amorphous InGaZnO4 of low density (5.53 g/cm³), O atom (bonded to 4 In at 2.06 to 2.42 Å), defect-free, quenched sample 4 by r2SCAN with semicore states (remark: such values missed their lab check; a learned potential made the glass) => ¹⁷O quadrupolar coupling constant C_Q 3.43 MHz